Simulation summary

Stillinger-Weber (force field) gives CdZn$_{2}$SeTe$_{2}$ (space group Cm, no. 8) (+1.2% isotropic strain within the (010) plane) an E$_{strain}$ of 2.400 meV per atom and an average of the two in-plane principal stresses (tension taken as positive) of 1.126 GPa. PET-OMAD-S+D3(BJ) (machine-learned potential) gives CdPTe$_{3}$ (space group C2/m, no. 12) (+3.6% isotropic strain within the (001) plane) an E$_{strain}$ of 14.45 meV per atom and an average of the two in-plane principal stresses (tension taken as positive) of 2.271 GPa. Tersoff (force field) gives Si7C (space group C2/m) (+0.75% biaxial strain in the (001) plane) an E$_{strain}$ of 1.264 meV per atom and an average of the two in-plane principal stresses (tension taken as positive) of 1.572 GPa. rigid-ion Morse (force field) gives BaCa$_{2}$Ti$_{3}$O$_{9}$ (space group Cmmm, no. 65) (+0.5% isotropic strain within the (100) plane) an E$_{strain}$ of 0.641 meV per atom and an average of the two in-plane principal stresses (tension taken as positive) of 1.731 GPa.